Calculated properties

Crystal, Symmetry, Case, Method, Result
BiZnHf₂Ti₃NbO₁₆, P1̄, (221̄)-oriented surface, r²SCAN+rVV10, semilocal ionisation potential IP = E_vac − EV 7.23 eV; depth of the conduction band minimum below the vacuum level in semilocal DFT 5.57 eV
HgZn₄BeTe₆ (mercury zinc beryllium telluride), Cm, -, r²SCAN+rVV10, atomic volume 28.0 Å3/atom